Simulation summary

IrRhCu6 (#187)
functional: DFT-LDA
near-Fermi-level density of states (DOS, window half-width ≈ 0.2 eV): 0.903 states/eV per atom

PdPtNi6 (P4/mmm), +1.12% shear strain between [001] and [110]
functional: GGA-PBEsol
near-Fermi-level density of states (DOS, window half-width ≈ 0.2 eV): 1.577 states/eV per atom
spin polarization near the Fermi level: -68.58 %
highest spin moment of any atom: 0.771 μB
strain energy: 0.633 meV atom⁻¹
shearing stress (τ): 1.561 GPa

ordered Hf0.25Ti0.75Si (#25)
functional: r²SCAN
near-Fermi-level density of states (DOS, window half-width ≈ 0.2 eV): 0.464 states/eV per atom

Pt (#225)
functional: DFT-LDA
near-Fermi-level density of states (DOS, window half-width ≈ 0.2 eV): 1.717 states/eV per atom
mean Fermi speed: 4.498 10⁵ m/s
Hill-averaged shear modulus GH: 68.08 GPa
Young's modulus (Voigt–Reuss–Hill average): 190.2 GPa
elastic modulus C11: 381.6 GPa
elastic modulus C12: 271.6 GPa
observed: shear modulus 61 GPa (fcc), Young's modulus 170 GPa (fcc), C11 346.7 GPa (cubic, single crystal), C12 251 GPa (fcc)